GeSiCS, sheet by DFT-HSE06 → calculated smallest direct gap 1.714 eV
Co$_{4}$WNb [F$\bar{4}$3m] by DFT-PBEsol → density of states within about 0.2 eV of the Fermi level 1.683 states/eV per atom, spin polarisation near the Fermi level -6.82 %, largest spin moment on one atom 0.183 μB
SnSiO$_{4}$ [P2], P = 4.5 GPa by DFT-PBEsol → lattice constant a 5.734 Å, lattice constant b 4.747 Å, lattice constant c 8.279 Å, density 4.712 g/cm³, mean distance to the nearest neighbour 1.718 Å, shortest distance from Sn to its first shell of neighbours 1.929 Å
Nb$_{2}$ZrHfSi$_{4}$ [Pmm2] by MACE-MPA-0 (machine-learned potential) → formation energy -0.45 eV/atom
Pb$_{4}$C$_{3}$Ge [Amm2], (010) in-plane biaxial strain of -2% by rev-vdW-DF2 → density of states within about 0.2 eV of the Fermi level 0.193 states/eV per atom, energy relative to the unstrained cell 6.662 meV/atom, mean in-plane stress, positive in tension -2.317 GPa
ZnHgMg$_{2}$O$_{4}$ [P4/mmm] by revTPSS → density of states within about 0.2 eV of the Fermi level 0.099 states/eV per atom
HfZr2NbO8 [Pmm2] by DFT-PBE → lattice constant a 3.600 Å, lattice constant b 3.600 Å, lattice constant c 10.43 Å, density 7.149 g/cm³, mean distance to the nearest neighbour 2.065 Å, shortest distance from O to its first shell of neighbours 2.045 Å
IrSi (iridium monosilicide) [F$\bar{4}$3m] by DFT-PBE → calculated band gap 0.00 eV
MoW$_{2}$ [Cmme] by DFT (LDA) → density of states within about 0.2 eV of the Fermi level 0.537 states/eV per atom
ScBN2 [P-6m2] by PW91 (remark: doubtful) → density of states within about 0.2 eV of the Fermi level 0.217 states/eV per atom
Al$_{3}$YN$_{4}$ [Cmmm] by DFT-PBE → formation energy -1.08 eV/atom
Hf2N [P42/mnm], +1.2% biaxial strain in the (001) plane by SevenNet-l3i5 (machine-learned potential) → volume 15.7 Å³/atom